Computed values

| crystal | space group | theory | bulk modulus B0 [GPa] |
|---|---|---|---|
| CuAu3 | Pm-3m | DFT-PBEsol | 175 |